| crystal | space group | case | method | result |
|---|---|---|---|---|
| monoclinic C2TeTh2 | #12 | - | HSE06 | net magnetic moment μ 0.00 Bohr magnetons per atom |
| orthorhombic Ag2GeK2Se4 | #70 | neutral Ag vacancy defect (VAg), μ_Ag at the Ag-rich limit | r2SCAN+rVV10 | formation enthalpy 0.97 eV |